Calculated properties

HSE06 hybrid DFT gives arsenopyrite-type FeAsTe (-1% strain applied along the [010] axis) a lowest optical phonon at the zone centre (negative if imaginary) of 108.1 cm⁻¹.

HSE06 hybrid DFT gives B11 TiCu (+3% [100]/[001] shear strain) a lowest optical phonon at the zone centre (negative if imaginary) of 175.8 cm⁻¹.

r2SCAN meta-GGA gives Sc2HfN (Immm) (under biaxial strain of +2.4% in the (001) plane) a lowest optical phonon at the zone centre (negative if imaginary) of 146.2 cm⁻¹.

HSE03 predicts that Ba3PbSn2O9 (P-3m1) has a lowest optical phonon at the zone centre (negative if imaginary) of 72.37 cm⁻¹.

DFT (PBEsol) predicts that MgCd3Hg2S6 (P3m1) (+0.8% uniaxial strain along [11-20]) has a lowest optical phonon at the zone centre (negative if imaginary) of 21.60 cm⁻¹.

HSE06 hybrid DFT predicts that LiHg2BSe4 (I-4) (+3% biaxial strain parallel to (001), zero out-of-plane strain) has a lowest optical phonon at the zone centre (negative if imaginary) of 32.01 cm⁻¹.

r2SCAN meta-GGA gives In4Au4BiSb3 (P-43m) a lowest optical phonon at the zone centre (negative if imaginary) of 31.11 cm⁻¹.

PET-MAD-S 1.6 (machine-learned potential) gives CsLiPdH2 (I4mm) a lowest optical phonon at the zone centre (negative if imaginary) of -128.1 cm⁻¹.